Simulation summary

Within PBEsol, TiO (P-62m) (remark: doubtful: the average over energy may be far from the value at the Fermi level itself, and can even change the other way) is found to have a density of electronic states g(E) within roughly 0.2 eV on either side of the Fermi level of 0.152 states/eV per atom.
Mg1 O2 Zn1 (Cm) ((001)-plane biaxial strain: -0.8%) was studied in PBEsol (remark: doubtful), where its hole conductivity effective mass (directional harmonic mean) equals 0.954 m_0.
Within WC, Cu2 Mg1 Te4 Ti1 (I-42m) is found to have a mean atomic volume of 28 Å³/atom.
Within r2SCAN, Cu2 Li1 Mg3 (P4/mmm) (with the lattice vectors of Mg3LiAg2) is found to have an average nearest-neighbor distance ⟨d_NN⟩ of 2.845 Å and an average nearest-neighbor distance at the 14-coordinate Cu site of 3.019 Å.